Simulation summary

crystal; symmetry; system; expt.; theory; result
monoclinic PbCuGe2O6; P21/c; -; -; r²SCAN+U; "density 6.70 g/cm³; energy above competing phases 28 meV/atom"
trigonal Mg2ScS3; P-3m1; -; -; r²SCAN+rVV10, for the best-conducting or the mean polarisation; "photon energy at which transitions between bands give an ε2 of 1 for the best-conducting or the mean polarisation 1.74 eV; energy of the lowest plasmon for the best-conducting or the mean polarisation 1.51 eV"
tetragonal SrCa3Al2Ge2O12; P-4m2; -; -; r²SCAN+rVV10; volume 10.4 Å³ per atom
SrZr2N3; P-3m1; -; -; r²SCAN+rVV10; "width of the clear window above the lowest plasmon 0.00 eV; width of the hyperbolic range of photon energy 0.00 eV; chroma C* 26; lightness L* 40; redness a* 10; yellowness b* -25"
AuAlGeTe4; I-4; temperature: 600, bands: hse06, carriers: holes, doping: 19; -; perturbation theory (r²SCAN); electronic permittivity, as AMSET was given it 12.6
hexagonal Ta3Te4; P63/m; -; -; r²SCAN+rVV10, from the Fermi surface; mean plasma frequency 1.93 eV
cubic Ti2ReOs; Fm-3m; -; -; PBEsol; magnetic moment 0.00 μB per atom
MgAl3; P3m1; spin-orbit: if heavy; -; r2SCAN; "logarithmic mean energy of the phonons that couple in r2SCAN, with any correction for spin-orbit coupling 17.7 meV; London penetration depth without defects in r2SCAN, with any correction for spin-orbit coupling 37 nm; coherence length without defects in r2SCAN, with any correction for spin-orbit coupling 497 nm; spread of the superconducting gap over the Fermi surface in r2SCAN, with any correction for spin-orbit coupling 30 %; product of λ and the phonons' mean square energy in r2SCAN, with any correction for spin-orbit coupling 286 meV²"
rhombohedral nitrogen trifluoride; R3m; -; -; HSE06; computed least direct gap 9.08 eV
rhombohedral Ba3SrO4; R3m; -; -; HSE06; computed band gap 3.54 eV
cubic Pb2PoTe; Fd-3m; temperature: 300, bands: hse06, carriers: holes, doping: 19; -; strained cells' stresses (r²SCAN+rVV10); longitudinal modulus, as AMSET was given it 78 GPa
monoclinic Rb3Y2ScSe3S3; C2/m; -; -; HSE06; computed least direct gap 3.21 eV
Mo2O3; P6322; -; -; r²SCAN+U; "density 6.78 g/cm³; energy above competing phases 106 meV/atom"
Bi4Te3S3; R3m; -; -; the Bethe-Salpeter equation for an X-ray absorption spectrum (on r²SCAN's bands); cross-section at the first peak of the S K edge by the Bethe-Salpeter equation 0.43 Mb
orthorhombic KTiSiO4F; Pna21; temperature: 300; -; r2SCAN; "share of the heat-carrying phonons' scattering that is by four-phonon collisions at 300 K by the Boltzmann equation in r2SCAN 12.9 %; free path beyond which half of the heat is carried at 300 K by the Boltzmann equation in r2SCAN 19.5 nm"
La3BiO7; Cmcm; -; -; HSE06; "computed least direct gap 2.99 eV; computed band gap with spin-orbit coupling 2.76 eV"
monoclinic Ti4Ta2C5; C2/m; -; -; r2SCAN; bulk modulus 231 GPa
monoclinic LiY3MgAs4(001); P2/m; -; -; r²SCAN+rVV10; ionization energy 3.07 eV
monoclinic CuGaTeSe; Cc; temperature: 300; -; Boltzmann equation in PET-MAD, on a structure that the potential relaxed and DFT didn't; "share of the lattice thermal conductivity that is tunnelling between modes at 300 K by the Boltzmann equation in a learned potential 1.25 %; share of the heat-carrying phonons' scattering that is by four-phonon collisions at 300 K by the Boltzmann equation in a learned potential 13.3 %; free path beyond which half of the heat is carried at 300 K by the Boltzmann equation in a learned potential 126.9 nm; lattice thermal conductivity along a at 300 K by the Boltzmann equation in a learned potential 7.22 W/(m K); lattice thermal conductivity along b at 300 K by the Boltzmann equation in a learned potential 7.18 W/(m K); lattice thermal conductivity along c at 300 K by the Boltzmann equation in a learned potential 7.70 W/(m K)"
Be3TeSe2; Cmc21; (010) surface; -; r²SCAN+rVV10; surface energy 0.59 J/m²
tetragonal In4Se(310); I4/m; -; -; r²SCAN+rVV10; work function 4.02 eV
hexagonal beryllium oxide; P63mc; -; BeO (wurtzite, P63mc): formation enthalpy -609.6 kJ/mol (298 K); r2SCAN; formation energy -2.97 eV per atom
InPS; Pnma; -; -; HSE06; computed band gap 1.19 eV
FeNi2; P4/mmm; -; -; phonons alone in PBEsol, with the spins held in order, at 300 K; "phonon-limited mean free path of electrons at 300 K 58.8 nm; phonon-limited resistivity at 300 K 2.46 μΩ cm"